DFT results

r2SCAN meta-GGA run on Gd3Sn7 in Cmmm finished: unscreened plasma energy of free electrons = 3.64 eV, least unscreened plasma energy over polarisations = 2.42 eV, lowest plasmon = 14.52 eV, plasmonic quality −ε1/ε2 at 633 nm = 0.25, sunlight absorbed by an opaque piece = 34 %, daylight through a 10 nm film = 18 %
r2SCAN meta-GGA run on RhZn2 in No. 141 finished: unscreened plasma energy of free electrons = 4.34 eV, least unscreened plasma energy over polarisations = 2.97 eV, lowest plasmon = 15.21 eV, plasmonic quality −ε1/ε2 at 633 nm = 0.26, sunlight absorbed by an opaque piece = 43 %, daylight through a 10 nm film = 34 %